Hf2Ni12P7 (hafnium nickel phosphide) (P-6, #174), substitutional W on the Hf site (W_Hf) (18-fold site), sublattice concentration 1/4
functional: r2SCAN+SOC
electronic DOS in a window of about ±0.4 eV centered on the Fermi energy: 0.422 states/eV per atom

Sc3RuCoAlGa3 (P-6, #174)
functional: DFT (PBEsol)
electronic DOS in a window of about ±0.4 eV centered on the Fermi energy: 0.580 states/eV per atom
E_mix (ref. Sc3RuCoGa4 and Sc3RuCoAl4, both P-6): 30.36 meV atom⁻¹

In2BiSe3S (C2/m, #12)
functional: DFT-LDA
electronic DOS in a window of about ±0.4 eV centered on the Fermi energy: 0.249 states/eV per atom

GdCoBC (Cc, #9)
functional: DFT (PBEsol)
electronic DOS in a window of about ±0.4 eV centered on the Fermi energy: 0.575 states/eV per atom
spin polarisation of the electronic states near the Fermi level: 2.89 %
maximum spin magnetic moment on a single atom: 6.923 μB
E_mix (ref. GdCoC2 and GdCoB2, both Cc): -15.78 meV atom⁻¹

YHfIr2 intermetallic (Immm, #71)
functional: SG4
electronic DOS in a window of about ±0.4 eV centered on the Fermi energy: 0.625 states/eV per atom

Ta3V3RhNi (R3)
functional: HSE12
electronic DOS in a window of about ±0.4 eV centered on the Fermi energy: 0.545 states/eV per atom
E_mix (ref. V6RhNi and Ta6RhNi, both Pm-3): 14.16 meV atom⁻¹

MnGa4 intermetallic (Im-3m, #229), substitutional Pt on the Ga site (Pt_Ga), sublattice concentration 1/32
functional: DFT-LDA
electronic DOS in a window of about ±0.4 eV centered on the Fermi energy: 0.408 states/eV per atom
total spin magnetic moment of the cell: 0.000 μB
maximum spin magnetic moment on a single atom: 0.538 μB

Sc2Pt4AlSi (scandium platinum aluminum silicide) (Amm2, #38)
functional: HSE06 hybrid DFT
electronic DOS in a window of about ±0.4 eV centered on the Fermi energy: 0.235 states/eV per atom